Within BEEF-vdW, Au2AgZn (C2/m) is found to have a volume of 18 Å³/atom.
ordered ScSi0.5Ge0.5Se3 (R3, rhombohedral) (under biaxial strain of -3% in the (0001) plane) was studied in r²SCAN+D3(BJ), where its volume equals 23 Å³/atom.